Q: What does DFT-PBE give for a (001)-oriented ZnSnO₃ surface [C2/m] (12.0 Å thick)?
A: The surface formation energy is 0.6 J/m².